Calculated properties

Task: estimate the r2SCAN+rVV10 result for GaO₄Sb (space group P4̄2₁m, #113).
Answer: bulk modulus B_0 220 GPa

Task: estimate the r2SCAN meta-GGA result for OTi (space group R3̄, #148).
Answer: magnetic energy difference ΔE = E_other − E_FM (lowest-energy other order) 6 meV per magnetic atom

Q: What does HSE06 hybrid DFT give for IrLa₃O₆ (space group Ia3̄, #206)?
A: The total magnetic moment per atom is 0.00 Bohr magnetons per atom.

Task: estimate the r2SCAN+rVV10 result for Ge₂In₂O₇ (space group P2₁/c, #14).
Answer: crystal density 5.78 g/cm^3, formation energy ΔE_cp relative to the most competing phases 38 meV atom⁻¹ and atomisation energy per atom 4.91 eV per atom

Q: What does HSE06 hybrid DFT give for CaCdF₆Sr (space group P4/nmm, #129)?
A: The calculated electronic band gap is 6.02 eV.

Task: estimate the r2SCAN+rVV10 result for NaPtIr2Te6 (space group P-31m).
Answer: formation energy from the elements -0.42 eV per atom

Task: estimate the r2SCAN meta-GGA result for B₆Nb₂Ti (space group P6/mmm, #191).
Answer: calculated electronic band gap 0.00 eV

Task: estimate the r2SCAN+rVV10 result for CsGa₅Th₂ (space group R3̄m, #166).
Answer: calculated electronic band gap 0.00 eV

Task: estimate the r2SCAN+U result for Ni5Al2O8 (space group C2/m).
Answer: maximum atomic magnetic moment μ_max 1.73 μ_B, saturation magnetisation μ_0M_s 0.17 T and magnetic energy difference ΔE = E_other − E_FM (lowest-energy other order) -90 meV per magnetic atom

Task: estimate the r2SCAN meta-GGA result for CrMg₃O₁₂S₂ (space group I4₁/amd, #141).
Answer: formation energy from the elements -2.09 eV per atom

Task: estimate the r2SCAN+U result for CaFe2Sb2(PO4)5(SO4) (space group P1) (remark: the magnetic order is undecided).
Answer: total magnetic moment per atom 0.26 Bohr magnetons per atom

Q: What does r2SCAN meta-GGA give for Al₇FMnNb₈O₃₁ (space group Pm, #6)?
A: The bulk modulus B_0 is 180 GPa.

Q: What does r2SCAN+rVV10 give for CdFHO (space group P2₁2₁2₁, #19)?
A: The bulk modulus B_0 is 91 GPa.

Q: What does r2SCAN meta-GGA give for Mg₂N₂Zn (space group Ibam, #72)?
A: The total magnetic moment per atom is 0.00 Bohr magnetons per atom.

Q: What does r2SCAN meta-GGA give for W2ReRh3 (space group P21/m)?
A: The total magnetic moment per atom is 0.00 Bohr magnetons per atom.

Task: estimate the r2SCAN+rVV10 result for Cd₂SSe (space group P2₁3, #198).
Answer: total magnetic moment per atom 0.00 Bohr magnetons per atom

Q: What does r2SCAN meta-GGA give for PbPt₂Sn (space group P6̄m2, #187)?
A: The total magnetic moment per atom is 0.00 Bohr magnetons per atom.

Task: estimate the r2SCAN+rVV10 result for a neutral Cu vacancy (Vac(Cu)) in Cu₃SeTe₃V (space group R3m, #160) (at the Cu-rich extreme).
Answer: formation energy 0.72 eV

Q: What does r2SCAN meta-GGA give for the (110) InNbNi₂ surface (space group Fm3̄m, #225) (slab: large)?
A: The hydrogen adsorption energy calculated with the r²SCAN functional is -1.00 eV, the nitrogen adsorption energy calculated with the r²SCAN functional is -1.92 eV and the E_ads(H) − E_ads(N) (r2SCAN) is 0.92 eV.

Q: What does r2SCAN+D4 give for BrC₃Nb₈P₅STa (space group R3m, #160)?
A: The formation energy from the elements is -0.99 eV per atom.

Q: What does r2SCAN meta-GGA give for AsCu₁₁ (space group P4/mmm, #123)?
A: The total magnetic moment per atom is 0.00 Bohr magnetons per atom.

Task: estimate the derived from a search for surface states (r2SCAN) result for BaO₉Si₄ (space group P6̄c2, #188).
Answer: surface band gap as a percentage of the bulk gap at the semi-local level 82 %

Q: What does r2SCAN meta-GGA give for AlNbZn₂ (space group P4/mmm, #123)?
A: The elastic shear modulus is 93 GPa and the Young's modulus is 227 GPa.

Task: estimate the r2SCAN meta-GGA result for GaNi₇O₁₂ (space group R3, #146) (remark: the magnetic order is undecided).
Answer: maximum atomic magnetic moment μ_max 1.50 μ_B, saturation magnetisation μ_0M_s 0.06 T, modulus of the electron spin polarization P(E_F) 100 % and magnetic energy difference ΔE = E_other − E_FM (lowest-energy other order) -6 meV per magnetic atom

Task: estimate the r2SCAN meta-GGA result for alpha-NaAlO2 (space group R-3m).
Answer: bulk modulus B_0 150 GPa

Q: What does HSE06 hybrid DFT give for KLiO (space group P4/nmm, #129)?
A: The V/N is 13.2 Å³ per atom.

Task: estimate the r2SCAN meta-GGA result for B₈Ga₃MgO₂₄Ru₄ (space group R3̄, #148).
Answer: maximum atomic magnetic moment μ_max 0.78 μ_B, saturation magnetisation μ_0M_s 0.16 T, modulus of the electron spin polarization P(E_F) 100 % and magnetic energy difference ΔE = E_other − E_FM (lowest-energy other order) 5 meV per magnetic atom

Q: What does r2SCAN meta-GGA give for CPt₂Ta₂ (space group P3̄m1, #164)?
A: The crystal density is 17.44 g/cm^3, the formation energy ΔE_cp relative to the most competing phases is 199 meV atom⁻¹, the atomisation energy per atom is 7.51 eV per atom and the density of states at the Fermi level is 0.79 per eV per atom.

Task: estimate the HSE06 hybrid DFT result for MgO₂V (space group Fd3̄m, #227).
Answer: V/N 9.6 Å³ per atom

Q: What does r2SCAN+rVV10 give for BaO₄Zn₃ (space group P2/c, #13)?
A: The formation energy from the elements is -1.91 eV per atom.

Task: estimate the r2SCAN meta-GGA result for GaTa (space group Cmcm, #63).
Answer: V/N 16.2 Å³ per atom

Task: estimate the r2SCAN+rVV10 result for CsLa₃SnTe₃ (space group Pmmn, #59).
Answer: bulk modulus B_0 37 GPa